Q: What does MACE-MPA-0 (machine-learned potential) give for AsKNa2O4 (I-42m)?
A: The formation energy is -1.85 eV/atom.